First-principles data

Sr3TiTa4O15 (Pc, #7) by TASK => calculated TASK band gap indirectness (E_dir − E_g) 0.46 eV
Cd3Se2S (Cc, #9) by TASK => calculated TASK band gap indirectness (E_dir − E_g) 0.00 eV
Mg2In2Te5 (P-3m1, #164) by TASK => calculated TASK band gap indirectness (E_dir − E_g) 0.00 eV
pyrochlore lanthanum hafnate (Fd-3m, #227) by TASK => calculated TASK band gap indirectness (E_dir − E_g) 0.07 eV
MgZn2S3 (Cmc2_1, #36) by TASK => calculated TASK band gap indirectness (E_dir − E_g) 0.00 eV
Ga2AlAsTe3 (P1, #1) by TASK => calculated TASK band gap indirectness (E_dir − E_g) 0.24 eV
inverse spinel zinc orthostannate (Imma, #74) by TASK => calculated TASK band gap indirectness (E_dir − E_g) 0.00 eV
Cu2InAlS4 (I-4) by TASK => calculated TASK band gap indirectness (E_dir − E_g) 0.00 eV
I-copper tungsten selenide by TASK => calculated TASK band gap indirectness (E_dir − E_g) 0.15 eV
LaCuTe2 (P2_1/c, #14) by TASK => calculated TASK band gap indirectness (E_dir − E_g) 0.00 eV
ordered ZnGe0.5Si0.5As2 (I-4, #82) by TASK => calculated TASK band gap indirectness (E_dir − E_g) 0.22 eV
MgCdZn2Se4 (I-42m) by TASK => calculated TASK band gap indirectness (E_dir − E_g) 0.00 eV
La4Ge3 (I-43d, #220) by TASK => calculated TASK band gap indirectness (E_dir − E_g) 0.00 eV
Rb6Si10O23 (Amm2) by TASK => calculated TASK band gap indirectness (E_dir − E_g) 0.07 eV
LiRa3Ti5Ta3O21 (Cmc21) by TASK => calculated TASK band gap indirectness (E_dir − E_g) 0.00 eV
Rb2GeS3 (C2/m) by TASK => calculated TASK band gap indirectness (E_dir − E_g) 0.06 eV
CuGa2AsS2 (I-4m2, #119) by TASK => calculated TASK band gap indirectness (E_dir − E_g) 0.00 eV
SrGeSe2 (Pmc2_1, #26) by TASK => calculated TASK band gap indirectness (E_dir − E_g) 0.00 eV
strontium pyroarsenate (Sr2As2O7) (C2/m, #12) by TASK => calculated TASK band gap indirectness (E_dir − E_g) 0.07 eV
HoOF (R-3m) by TASK (remark: 4f levels left out) => calculated TASK band gap indirectness (E_dir − E_g) 0.00 eV
Sr2SiSe2S2 (Ama2, #40) by TASK => calculated TASK band gap indirectness (E_dir − E_g) 0.00 eV
ordered Mg0.5Zn0.5S (Pna2_1, #33) by TASK => calculated TASK band gap indirectness (E_dir − E_g) 0.00 eV
Ti4SnO10 (P-1, #2) by TASK => calculated TASK band gap indirectness (E_dir − E_g) 0.00 eV
CdSc2Se4 (Fd-3m, #227) by TASK => calculated TASK band gap indirectness (E_dir − E_g) 0.00 eV
Ca3SnTe4 (P4/mmm, #123) by TASK => calculated TASK band gap indirectness (E_dir − E_g) 0.00 eV
CaGa2P2 (P6_3/mmc, #194) by TASK => calculated TASK band gap indirectness (E_dir − E_g) 1.09 eV
CuHg2GaS4 (I-42m, #121) by TASK => calculated TASK band gap indirectness (E_dir − E_g) 0.00 eV
LiAlSe2 (I-42d) by TASK => calculated TASK band gap indirectness (E_dir − E_g) 0.00 eV
zinc-blende AlAs (F-43m) by TASK => calculated TASK band gap indirectness (E_dir − E_g) 1.35 eV
Hg2Cd2ZnTe5 (I-4m2) by TASK => calculated TASK band gap indirectness (E_dir − E_g) 0.00 eV
K2SiAs2 (Ibam) by TASK => calculated TASK band gap indirectness (E_dir − E_g) 0.25 eV
auric sulfide (Au2S3) (C2, #5) by TASK => calculated TASK band gap indirectness (E_dir − E_g) 0.15 eV